- Hf2InAlC (P4/mmm): PET-OMAD-S (machine-learned potential) elastic constant C44 78.18 GPa, Poisson's ratio (Hill average) 0.287, longitudinal speed of sound in a polycrystal 4.755 km/s, transverse speed of sound in a polycrystal 2.600 km/s, elastic Debye temperature 338.8 K
- NbWAl (Imma): N12 volume 16.4 Å³/atom
- SrLaAgIn (F$\bar{4}$3m): DFT (r2SCAN) phonon-limited resistivity at 300 K 49.2 μΩ cm
- Na$_2$AcLuSe$_4$ (P2/m): rMS-RPBEl theoretical band gap 2.43 eV